Simulation summary

- hydroxylated (0001) surface of α-quartz SiO₂ with 9.7 geminal Si-OH groups per nm², etch step (*O)SiF3 + H(g) → *O• + SiHF3(g) (H• breaking the last Si-O back bond, from the Si side; once the site has reacted with 1 HF), A_cell = 1.44 nm²: HSE06-D3(BJ)//r2SCAN+rVV10 with a CCSD(T) cluster correction (remark: this method missed its lab check on barriers; a lower path may exist; semilocal DFT tends to lower or remove radicals' barriers) activation barrier relative to the adsorbed reactants 2.04 eV, saddle-point energy relative to the separated-reactant asymptote 2.04 eV, reverse activation energy relative to the adsorbed products 0.24 eV, ΔE_overall (maximum of later-state minus earlier-state energy, incl. desorption) 2.19 eV
- (0001) face of β-Si₃N₄ bearing 6.0 NH₂ and 6.0 NH per 100 Å², reaction N-H* + Si3H8 → N-SiH2(SiH3)* + SiH4 (first ligand exchange), A_cell = 1.50 nm²: r2SCAN+rVV10 (remark: this method missed its lab check on barriers; a higher saddle may lie on the way; the saddle covers only part of the step) energy barrier relative to the adsorbed reactants 1.21 eV, saddle-point energy relative to the reactant asymptote 0.74 eV, reverse activation energy relative to the adsorbed products 1.60 eV, effective activation barrier E_eff (maximum height of any state above any preceding state, desorption included) 1.21 eV
- H-covered Ge(111) with one adatom bound to each topmost Ge, etch step (*Ge)GeBr3 + HF(g) + H2O(g) → *GeH + GeBr3F(g) + H2O(g) (HF breaking the last Ge-Ge back bond, with H2O as the proton's relay), A_cell = 1.25 nm²: RPBE//r2SCAN+rVV10 (remark: r2SCAN+rVV10 missed its lab check on barriers; a lower path may exist) activation barrier relative to the adsorbed reactants 2.71 eV, saddle-point energy relative to the separated-reactant asymptote 2.44 eV, reverse activation energy relative to the adsorbed products 2.30 eV